DFT results

Q: What does TASK on r2SCAN geometries give for anatase TiO₂ (I41/amd) with F at 0.781% of the O positions and a dopant density of 4.6 × 10²⁰ /cm³ (without spin-orbit coupling, periodic arrangement of neutral dopant atoms, undoped bulk r2SCAN cell dimensions) (remark: the same calculation in HSE06 missed its lab check)?
A: The theoretical band gap change of the undoped host at the same electron concentration in a jellium background is 0.027 eV, the optical mass m_opt with the donors replaced by host atoms and jellium at the same free-electron count is 0.812 m_0 and the unscreened ħω_p (undoped host, same electron count, jellium background) is 0.881 eV.

Task: estimate the LAK on r2SCAN geometries result for hexagonal wurtzite CdSe (P6₃mc) containing 4.9×10²⁰ Ga per cm³ on Cd sites, 2.78% of them (ordered doping with neutral centers, lattice parameters constrained to undoped r2SCAN+rVV10 values, excluding spin-orbit coupling) (remark: the same calculation in HSE06 missed its lab check).
Answer: theoretical band gap change of the undoped host at the same electron concentration in a jellium background -0.003 eV, shift of the absorption edge to higher energy in the dopant-free host with the same number of extra electrons in jellium 1.158 eV, optical mass m_opt with the donors replaced by host atoms and jellium at the same free-electron count 0.337 m_0 and unscreened ħω_p (undoped host, same electron count, jellium background) 1.41 eV